According to G0W0 with the Wannier-Mott model (from r2SCAN), beta-gallium monosulfide (#194) has a lowest G₀W₀-BSE excitation energy at Q = 0 of 3.18 eV.
At the r²SCAN level, Ga7Si2P7 (#25) shows a magnetization M of 0.00 Bohr magnetons per atom.
According to a learned potential, Reuss's bound at 300 K, on a structure that the potential relaxed and DFT didn't, Ir2Hf3Si3 (#63) has a MLFF Reuss bound on the bulk modulus at T = 300 K of 198.9 GPa.
At the r2SCAN+rVV10 level, BiRhZr (#216) shows a mean atomic volume of 21.7 Å³/atom.